Within optB88-vdW, the (0 0 1) surface of monoclinic InAg2Au3 (P2/m) (19.2 Å thick) (remark: doubtful: it includes the strain energy of another functional's geometry) is found to have a γ_surf of 0.82 J m⁻².